First-principles data

[harmonic transition-state theory on rev-vdW-DF2] reaction HCOOH* → HCO* + OH* on Ru(0001) precovered with 1.3 (EtCp) per nm², 1.59 nm² of surface per periodic cell (remark: this method missed its lab check on clean surfaces' barriers): log10 of the forward rate constant in s⁻¹ (200 °C) = 10.4, log10 of the forward rate constant in s⁻¹ (300 °C) = 10.6, log10 of the forward rate constant in s⁻¹ (400 °C) = 10.9
[harmonic transition-state theory on optB88-vdW//rev-vdW-DF2] bond scission of adsorbed NH₂NH that gives NH₂N* and H* on molybdenum (110) (remark: the same calculation in rev-vdW-DF2 missed its lab check on barriers): log10 of the forward rate constant in s⁻¹ (200 °C) = 3.7, log10 of the forward rate constant in s⁻¹ (300 °C) = 5.5, log10 of the forward rate constant in s⁻¹ (400 °C) = 6.7, log10 of the backward rate constant in s⁻¹ (300 °C, per site at unit coverages) = -1.4